Calculated properties

| Compound | System | Method | Remark | ω(O-H), harmonic stretch [1/cm] | r(O–H) [angstrom] | QTAIM charge of H [e] |
|---|---|---|---|---|---|---|
| H_i in low-density a-InGaZnO4 (ρ = 4.75 g/cm³) | charge -1, as a hydroxyl whose O is bonded to Ga at 1.94 Å, Zn at 2.07 Å, Zn at 2.44 Å, with the next O 1.81 Å from H | r2SCAN | a learned potential made the glass; this method's wavenumbers just missed their lab check | 3256 | 0.990 | 0.61 |